Formula; Case; Functional; Hirshfeld partial charge on aluminum [e]; Hirshfeld charge on the arsine ligand [e]; Hirshfeld atomic spin population of aluminum; Hirshfeld spin population on the arsine ligand
gaseous Al(AsH3)⁻; triplet, anion of: (arsine)aluminium; ωB97X-D3(BJ); -0.77; -0.23; 1.45; 0.55